Computed values

clean InP(001)-(2×4) in the mixed-dimer model, neutral Al atom on In's site, 2.77 nm² cell; r²SCAN+rVV10; average length of the bonds to the host lattice formed by aluminum in the topmost atomic plane: 2.58 Å; mean length of the Al atom's bonds to the host (in the second atomic layer (a fourfold site next to one cation)): 2.52 Å; mean length of the Al atom's bonds to the host (in the second atomic layer (a fourfold site next to two cations)): 2.57 Å; mean length of the Al atom's bonds to the host (in the second atomic layer (a threefold site next to one cation)): 2.48 Å; mean length of the Al atom's bonds to the host (in the fourth atomic layer): 2.38 Å; average bond length between an Al atom in the sixth atomic layer and its host neighbors: 2.39 Å